Computed values

TaNbC2 in Pmma by DFT-PBEsol -> calculated bandgap energy 0.00 eV
trigonal MgCd$_5$S$_3$Se$_3$ in P3m1, No. 156, (0001)-plane biaxial strain: -1.5% by DFT-PBE -> E(ε) − E(0) 3.623 meV atom⁻¹, ⟨σ$_∥$⟩ (tension positive) -1.288 GPa
trigonal Be$_3$Hg$_2$ZnTe$_6$ in P3m1, No. 156 by PET-MAD-S 1.6 (machine-learned potential) -> V/N 27.7 Å³ per atom
demicheleite-(Br) (BiSBr) in Pnma, No. 62, under uniaxial strain of +2.4% in the [001] direction by PBE+D3(BJ) (remark: doubtful) -> hole effective mass (harmonic mean over directions) 1.050 mₑ
orthorhombic SiCN$_2$H$_5$BrCl$_2$ in Pmm2, No. 25, under 1 GPa pressure by rev-vdW-DF2 -> V/N 14.3 Å³ per atom
cubic SrVO$_3$, FM by LAK -> calculated bandgap energy 0.00 eV
VSi3C4 in P3m1 by DFT-PBE -> magnetic moment 0.08 μB per atom
monoclinic NbMo in P2/m, No. 10 by DFT-r2SCAN -> calculated bandgap energy 0.00 eV
cubic Li$_2$HgBi in F$\bar{4}$3m, No. 216 by AM05 -> density of electronic states g(E) within roughly 0.2 eV on either side of the Fermi level 0.552 states/eV per atom, average Fermi velocity 5.584 10⁵ m/s
trigonal Sc$_2$InGaO$_6$ in P$\bar{3}$m1, No. 164, (0001)-plane biaxial strain: +1.6% by MACE-MPA-0+D3(BJ) (machine-learned potential) -> V/N 12.6 Å³ per atom
trigonal CdZn$_2$O$_3$ in P3m1, No. 156 by vdW-DF-C09 -> V/N 13.2 Å³ per atom
KCaCO3F in P-6m2, on the lattice of KSrCO3F by DFT-HSE06 -> calculated smallest direct gap 5.636 eV